First-principles data

We ran transition-state theory on r2SCAN+rVV10 (no better than guessing on published processes) on the initial uptake of tricarbonyl(trimethylenemethane)ruthenium after the inhibitor ethanol (100 Pa; a layer with a one-molecule gap in each cell wherever it stays) on bare TiN(100) vs. amorphous SiO2 (4.1 OH nm⁻²) (precursor partial pressure 10 Pa) (remark: this method missed its lab check on sticking probabilities; first steps on ideal surfaces, not a film's selectivity; one patch of a glass that a learned potential made; the limits are for a further step that takes 1 s or no time; the reference surface relaxed to a lower form; the slab has a lower form; this approach missed its lab check on selectivity; uptake on TiN(100) may be too low) and found that its lower limit of the base-10 logarithm of the rate of uptake on TiN(100) relative to that on SiO2 at 150 °C is -19.6, its lower limit of the base-10 logarithm of the rate of uptake on TiN(100) relative to that on SiO2 at 250 °C is -18.1, its lower limit of the base-10 logarithm of the rate of uptake on TiN(100) relative to that on SiO2 at 350 °C is -17.1, its upper estimate of the log10 relative uptake rate, TiN (100) versus SiO2, at 150 °C is -10.5, its upper estimate of the log10 relative uptake rate, TiN (100) versus SiO2, at 250 °C is -7.2 and its upper estimate of the log10 relative uptake rate, TiN (100) versus SiO2, at 350 °C is -4.1.